With PBEsol on HSE06 geometries, we obtain for Cr_C in diamond (carbon) (charge -1, spin 1/2, about D2d symmetry, nucleus: C with 4 C at 1.53 to 1.55 Å, 3.91 Å from the atom with the most spin, mean of 4 alike) an isotropic ¹³C hyperfine coupling a of 1.34 MHz, an axial ¹³C hyperfine coupling b (A∥ = a + 2b) of 0.48 MHz and a net spin on the atom (in its Voronoi cell) of 0.002 electrons.
With HSE06, we obtain for B on Si's site next to Sc on Si's site in 4H-SiC (P63mc) (4H polytype, charge -1, spin 1/2, on the hexagonal site of Si and the quasi-cubic site of Si, about Cs symmetry, nucleus: C with 4 Si at 1.87 to 1.90 Å, 2.81 Å from the atom with the most spin, mean of 2 alike) an isotropic ¹³C hyperfine coupling a of 17.4 MHz, an axial ¹³C hyperfine coupling b (A∥ = a + 2b) of 5.48 MHz, a net spin on the atom (in its Voronoi cell) of 0.049 electrons, a net s spin on the atom (in its PAW sphere) of 0.003 electrons and a net p spin on the atom (in its PAW sphere) of 0.029 electrons.